Calculated properties

polar orthorhombic (Pca21) ZrO2 with Sr on 3.12% of the cation sites and Ta on 6.25% of the cation sites, stress-free, one quasi-random Zr29Ta2SrO64 cell, uniform polarization reversal with the polar and spacer layers swapping roles | DFT (LDA) (remark: the same calculation in r2SCAN+rVV10 missed its lab check; real films switch at far lower fields) | intrinsic coercive field from the path's steepest slope (forward): 9.9 MV/cm | intrinsic coercive field from the path's steepest slope (backward): 10.3 MV/cm
CoSi (P2_13), unsupported 1.75-nm-thick nanosheet with (100) faces, made, 32 atomic layers, both faces Co/Si-terminated and cut 0.87 Å above the next Co/Si layer, with 5.2 F atoms/nm² adsorbed in an ordered layer on the top face, 300 K, current along the more conductive in-plane <100> axis, by projection on atomic spheres | DFT-r2SCAN (remark: magnetic here, unlike the bulk, perhaps spuriously; functionals differ widely on its moments) | share of the ballistic conductance (on the adsorbed F): 0.2 % | share of the ballistic conductance (layer 1 from the top, Co): 10.6 % | share of the ballistic conductance (layer 2 from the top, Si): 0.3 % | share of the ballistic conductance (layer 3 from the top, Si): 1.6 % | share of the ballistic conductance (layer 4 from the top, Co): 7.7 % | share of the ballistic conductance (layer 5 from the top, Co): 6.0 %